Simulation summary

Q: What does PBEsol give for the PtNi5 (10-10) surface (space group P-3m1) (6.6 Å thick film)?
A: The net spin moment is 0.63 μB per atom.

Q: What does r²SCAN give for a thin (001)-oriented layer of Pt6Ni2Al (thickness ≈ 8 Å, indices referred to the ordered cell, Ir substituted for the outermost Pt) (remark: doubtful)?
A: The net spin moment is 0.43 μB per atom.